Calculated properties

Q: What does DFT (r2SCAN) give for La8CoNiPt2 (P2/m, #10)?
A: The field gradient Vzz (Co) is 5.02 ×10²¹ V/m², the field gradient's asymmetry (Co) is 0.77, the quadrupole coupling size (Co) is 50.9 MHz, the highest NQR line (Co) is 10.2 MHz, the field gradient Vzz (Ni) is 4.36 ×10²¹ V/m² and the field gradient's asymmetry (Ni) is 0.69.

Task: estimate the DFT (r2SCAN) result for Sr2Au5Ga3 (Ibam, #72).
Answer: field gradient Vzz (Sr) 0.67 ×10²¹ V/m², field gradient's asymmetry (Sr) 0.77, quadrupole coupling size (Sr) 4.92 MHz and highest NQR line (Sr) 0.779 MHz

Q: What does r²SCAN+U give for Tl4CdPu3O12 (Im-3m, #229)?
A: The field gradient Vzz (Tl) is 4.79 ×10²¹ V/m², the field gradient's asymmetry (Tl) is 0.04, the field gradient Vzz (Cd) is -0.144 ×10²¹ V/m² and the field gradient's asymmetry (Cd) is 0.00.

Task: estimate the DFT (r2SCAN) result for gadolinium iodate (P21/c, #14).
Answer: field gradient Vzz (Gd) 11.4 ×10²¹ V/m², field gradient's asymmetry (Gd) 0.59, quadrupole coupling size (Gd) 349 MHz and highest NQR line (Gd) 184 MHz

Task: estimate the DFT (r2SCAN) result for ordered Hf0.5Ti0.5CuSn2 (P4mm, #99).
Answer: field gradient Vzz (Hf) -5.64 ×10²¹ V/m², field gradient's asymmetry (Hf) 0.00, quadrupole coupling size (Hf) 460 MHz, highest NQR line (Hf) 98.5 MHz, field gradient Vzz (Ti) -1.82 ×10²¹ V/m² and field gradient's asymmetry (Ti) 0.00

Q: What does r²SCAN+U give for K2BiPuO6 (Fm-3m, #225)?
A: The field gradient Vzz (K) is 0.00 ×10²¹ V/m², the field gradient Vzz (O) is 8.05 ×10²¹ V/m², the field gradient's asymmetry (O) is 0.00, the quadrupole coupling size (O) is 4.98 MHz and the highest NQR line (O) is 1.50 MHz.

Q: What does DFT (r2SCAN) give for Y3CuSi2 (Pnma, #62)?
A: The field gradient Vzz (Cu) is 3.98 ×10²¹ V/m², the field gradient's asymmetry (Cu) is 0.34, the quadrupole coupling size (Cu) is 21.2 MHz and the highest NQR line (Cu) is 10.8 MHz.

Q: What does r²SCAN+rVV10 give for InTi4Te8 (R3m, #160)?
A: The field gradient Vzz (In) is -3.23 ×10²¹ V/m², the field gradient's asymmetry (In) is 0.00, the quadrupole coupling size (In) is 60.3 MHz and the highest NQR line (In) is 10.0 MHz.

Task: estimate the DFT (r2SCAN) result for Co2FeGa (P4/mmm, #123).
Answer: field gradient Vzz (Co) -1.97 ×10²¹ V/m², field gradient's asymmetry (Co) 0.00, quadrupole coupling size (Co) 20.0 MHz, highest NQR line (Co) 4.29 MHz, field gradient Vzz (Fe) 1.79 ×10²¹ V/m² and field gradient's asymmetry (Fe) 0.00

Task: estimate the DFT (r2SCAN) result for MnFe3Rh4 (P4/mmm, #123).
Answer: field gradient Vzz (Mn) 0.08 ×10²¹ V/m², field gradient's asymmetry (Mn) 0.00, quadrupole coupling size (Mn) 0.642 MHz, highest NQR line (Mn) 0.193 MHz, field gradient Vzz (Rh) -0.34 ×10²¹ V/m² and field gradient's asymmetry (Rh) 0.67

Task: estimate the DFT (r2SCAN) result for Ru4RhPt (C2/m).
Answer: field gradient Vzz (Rh) -1.10 ×10²¹ V/m² and field gradient's asymmetry (Rh) 0.87

Q: What does r²SCAN+rVV10 give for Ag2CdSiTe3Se (Cm, #8)?
A: The field gradient Vzz (Ag) is -3.45 ×10²¹ V/m², the field gradient's asymmetry (Ag) is 0.37, the field gradient Vzz (Cd) is 6.73 ×10²¹ V/m², the field gradient's asymmetry (Cd) is 0.24, the field gradient Vzz (Si) is 0.21 ×10²¹ V/m² and the field gradient's asymmetry (Si) is 0.56.